DFT results

When Eu on top of In2AsP (110) is calculated with r²SCAN with HSE06 band edges (remark: this method failed a lab check: a barrier's change between two contacts on one III–V crystal; this method failed a lab check: a barrier's change between two nitrides or other such compounds on Si or Ge), the n-SBH is 0.0538 eV and the p-SBH is 0.697 eV. We ran r²SCAN+rVV10 with HSE06 band edges on a cubic TaN (100) contact on tetragonal Ba2ZrO4 (001), fit 2 (remark: this method failed a lab check: a barrier's change between two metals on one substrate) and found that its n-SBH is 0.287 eV and its p-SBH is 4.32 eV.